C6H8Cl2N2Pd in P2/c, -1% biaxial strain in the (010) plane by DFT-r2SCAN -> theoretical energy gap 1.5 eV
tungsten(IV) oxide in #141 by HSE06+D3(BJ) -> theoretical energy gap 0.0 eV
YInSTe in #166 by rev-vdW-DF2 -> theoretical energy gap 0.0 eV
COS in R3m, at 1 GPa by HISS -> theoretical energy gap 6.5 eV
HfSn3O8 in #89 by DD-PBE0+SOC -> theoretical energy gap 3.5 eV
Cd3PbTe4 in #221 by DFT-PBEsol -> theoretical energy gap 0.0 eV
Au2GaSn2 in #36, -2.4% [010] uniaxial strain by DFT-HSE06 -> theoretical energy gap 0.0 eV
Nb5Ni2 in #139, at the lattice parameters of Nb5Pd2 by DFT-HSE06 -> theoretical energy gap 0.0 eV
C8H6N2S6 in P21/c by HSE12s -> theoretical energy gap 1.2 eV
Cd2Si2SbPAs2 in #5 by MS2 -> theoretical energy gap 1.0 eV
Ba2Pd2TeSeO12 in #5 by DFT (LDA) -> theoretical energy gap 1.6 eV
FeCoSi in #156, (11-20)-plane biaxial strain: +2%, cell clamped out of plane by MGGAC -> theoretical energy gap 0.0 eV
C10HgMn2O10 in #2, P = 1.5 GPa by sX-LDA -> theoretical energy gap 3.2 eV
Te2Se in #160, P = 0.5 GPa by rev-vdW-DF2 -> theoretical energy gap 0.3 eV
GeSe2 in Fdd2 by revM06 -> theoretical energy gap 4.2 eV [experiment: GeSe2 (amorphous): optical gap = 2.24 eV (298 K, approximate)]
Na2Ga2GeSn in P-6m2 by DFT-HSE06 -> theoretical energy gap 0.0 eV
In6AlSb7 in #160 by evGW@r2SCAN (remark: doubtful: differences from other cells or methods may come from unequal k-meshes, smearings or other settings) -> theoretical energy gap 0.7 eV
C18H12N4 in P-1, -1.5% biaxial strain in the (001) plane by HSE06+D3 -> theoretical energy gap 2.3 eV
Na2TlInBr4 in #2 by DFT-HSE06 -> theoretical energy gap 1.7 eV
Ba2Ag2TiSe4S in Cm by PBEsol+DMFT -> theoretical energy gap 0.0 eV
C2H6N10O2 in #2, P = 4.5 GPa by HSE06+D3 -> theoretical energy gap 4.3 eV
ZrIrCo4 in #216 by DFT-HSE06 -> theoretical energy gap 0.0 eV
W2TiTa2C5 in R3m, on the lattice of Cr2TiTa2C5 by DFT-PBEsol -> theoretical energy gap 0.0 eV
SnSc2Se2Te2 in #5, Imm2-type ordering by DFT-HSE06 -> theoretical energy gap 0.6 eV